formula; space group; functional; mean Bader basin volume V_Bader of Er [Å³]; mean Bader basin volume V_Bader of Ru [Å³]; mean Bader basin volume V_Bader of P [Å³]
tetragonal ErRu2P2; I4/mmm, #139; r2SCAN meta-GGA; 14.6; 15.9; 15.0